Simulation summary

SG4 run on (1 1 0)-oriented Br₆Fr₂KY surface (Fm3̄m), 16.5 Å slab finished: E_vac − E_CBM = 2.08 eV